Computed values

Within r2SCAN meta-GGA, YAu2Zn2 (I4/mmm, #139) is found to have a Bader volume averaged over Y sites of 15.6 Å3, a Bader volume averaged over Au sites of 25.9 Å3 and a Bader volume averaged over Zn sites of 14.4 Å3.
ScHBr2 (R3m, #160) was studied in r2SCAN+rVV10, where its E_hull equals 0.0 meV per atom, its cohesive energy equals 3.91 eV/atom and its theoretical density equals 4.44 g/cm^3.